Simulation summary

When a neutral missing Nb atom in NaBe4NbO7 (P63mc) is calculated with DFT (r2SCAN), the M_tot(with vacancy) − M_tot(pristine) is 1 μB.